DFT results

compound, system, theory, remark, initial-state In 1s binding-energy shift (relative to its element's mean in the defect-free film) [eV], initial-state In 1s binding-energy shift (relative to the same atom without the defect) [eV]
amorphous InGaZnO4, "In atom (bonded to 5 O; to 6 O without the defect; 3.60 Å from the defect) at an O vacancy (charge +2; the missing O was bonded to 2 In and 2 Zn; nearest metals Zn at 2.2 Å, In at 2.4 Å, In at 2.4 Å, Ga at 3.0 Å and Zn at 3.5 Å)", r²SCAN, "not checked against measurements; a learned potential made the glass; includes a lasting rearrangement of the glass; without the cell's charged background, about 0.2 eV higher per unit of positive charge; with the core hole its sign may differ", 0.19, 0.06